Crystal; Symmetry; Method; Average nearest-neighbor distance around Li (CN = 8) [angstrom]
CaLi₄Sc₃; Cmmm; PBEsol; 3.085
Ca₂Li₃Sc₃; Amm2; PBEsol; 3.193